r2SCAN gives a Zn atom (bonded to 5 O; 3.88 Å from the defect) at interstitial H (charge -1; as H on metal; nearest metals Ga at 1.6 Å, In at 2.5 Å, In at 2.8 Å, In at 3.1 Å and Ga at 3.2 Å) in InGaZnO$_{4}$ (amorphous) (remark: such values missed their lab check; a learned potential made the glass; usually not the lowest form at this charge) a ⁶⁷Zn C_Q of 15.7 MHz and an electric-field-gradient (EFG) asymmetry η of 0.05.